First-principles data

When YAl3O6 (R3) (+2.25% uniaxial strain along [0001], other dimensions held) is calculated with r²SCAN (remark: without LO-TO splitting), the maximum zone-center phonon frequency (no LO-TO splitting) is 746 cm-1.